Computed values

hexagonal Pd₂Si [P6₃/mmc, no. 194]
functional: PET-OMAD-S (machine-learned potential)
formation energy: -0.61 eV atom⁻¹
experiment: Pd2Si (P-62m): formation enthalpy -240 kJ/mol (298 K)

cubic LiPd₂Sb [Fm3̄m, no. 225]
functional: MACE-MPA-0 (machine-learned potential)
formation energy: -0.62 eV atom⁻¹

tetragonal LaSbS [P4/nmm, no. 129]
functional: vdW-DF3-opt2
remark: doubtful: it includes the strain energy of another functional's geometry
formation energy: -1.72 eV atom⁻¹

tetragonal CaMnIrGe₂ [I4̄m2, no. 119]
functional: SevenNet-l3i5 (machine-learned potential)
formation energy: -0.51 eV atom⁻¹

tetragonal BaAgPO₄ [I4̄, no. 82]
functional: r²SCAN
formation energy: -2.34 eV atom⁻¹

Pt5SSe4Te5 [P3m1]
functional: LDA
remark: doubtful: it includes the strain energy of another functional's geometry
formation energy: -0.31 eV atom⁻¹

trigonal Sn₃Br₂I₄ [P3̄m1, no. 164]
functional: vdW-DF-cx
remark: doubtful: it includes the strain energy of another functional's geometry
formation energy: -0.96 eV atom⁻¹

Zr2TiWS8 [P-3m1]
functional: r2SCAN+D3(BJ)
formation energy: -1.43 eV atom⁻¹